PbSi₇C₂Ge₆ in Imm2, orthorhombic, +0.8% strain applied along the [001] axis
functional: DFT (PBEsol)
remark: without LO-TO splitting
ω_max(Γ): 621 cm⁻¹